Computed values

According to LDA (VWN), Nb$_{10}$CoIr (C2/m, #12) (remark: doubtful: it includes the strain energy of another functional's geometry) has an energy of mixing from Nb5Ir and Nb5Co in the Cmmm structure of -0.651 meV/atom.